Computed values

HSE06 predicts that Bi<sub>2</sub>SbS [R-3m, rhombohedral] (remark: doubtful: it includes the strain energy of another functional's geometry) has a formation energy per atom of 0.03 eV/atom.

PET-OMAD-S (machine-learned potential) gives LiGaSTe [P3m1] (remark: doubtful: it includes the strain energy of another functional's geometry) a formation energy per atom of -0.39 eV/atom.

rev-vdW-DF2 predicts that WOBr2I2 [P-1] (P-1 order with 71% unlike pairs) has a formation energy per atom of -1.04 eV/atom.

PBEsol predicts that NdCuPb [P6<sub>3</sub>/mmc, hexagonal] (remark: not the ground state) has a formation energy per atom of -0.33 eV/atom.

r2SCAN predicts that ordered Sn<sub>0.45</sub>Ge<sub>0.15</sub>Si<sub>0.4</sub> [C2, monoclinic] has a formation energy per atom of 0.13 eV/atom.

MACE-MPA-0 (machine-learned potential) predicts that Ba<sub>3</sub>La<sub>4</sub>O<sub>9</sub> [R3, rhombohedral] has a formation energy per atom of -3.20 eV/atom.

r2SCAN gives LiMgBN2 [I-4m2] a formation energy per atom of -1.08 eV/atom.

r2SCAN predicts that Pb<sub>3</sub>Zn<sub>2</sub>Sn<sub>3</sub>S<sub>8</sub> [Cm, monoclinic] (remark: doubtful: it includes the strain energy of another functional's geometry) has a formation energy per atom of -0.52 eV/atom.

WC predicts that AgCuHgZrS<sub>4</sub> [I-4, tetragonal] (remark: doubtful: it includes the strain energy of another functional's geometry) has a formation energy per atom of -0.65 eV/atom.

LDA gives TiAg<sub>2</sub>Al [Fm-3m, cubic] (remark: doubtful: it includes the strain energy of another functional's geometry) a formation energy per atom of -0.13 eV/atom.

r2SCAN gives Ti3N [P6322] a formation energy per atom of -1.10 eV/atom.

PET-OMat-S (machine-learned potential) gives K<sub>4</sub>PdP<sub>2</sub> [R-3m, rhombohedral] a formation energy per atom of -0.32 eV/atom.

MACE-MPA-0+D3(BJ) (machine-learned potential) predicts that BaAl2SnO6 [R-3] has a formation energy per atom of -2.79 eV/atom.

r2SCAN gives Ca<sub>2</sub>SrCuO<sub>4</sub> [Cmmm, orthorhombic] a formation energy per atom of -2.21 eV/atom.

LAK gives Ce<sub>2</sub>GaAl<sub>4</sub>Si [Amm2, orthorhombic] (remark: doubtful: it includes the strain energy of another functional's geometry) a formation energy per atom of -0.48 eV/atom.

r2SCAN+rVV10 gives GaB2N2Sb [Fmm2] a formation energy per atom of -0.14 eV/atom.